With PBEsol, we obtain for Sm2Pd4Ga3 intermetallic in Cmce, No. 64 an electron-phonon resistivity at 300 K of 90.7 μΩ·cm. Calculations on the lithium nickel vanadium oxide LiNiVO4 in Imma, No. 74 with HSE06 yield a mean free path above which phonons carry half of the heat at room temperature (Boltzmann transport, HSE06) of 24.9 nm and a four-phonon scattering fraction for heat-carrying phonons at room temperature (BTE, HSE06) of 8.0 %.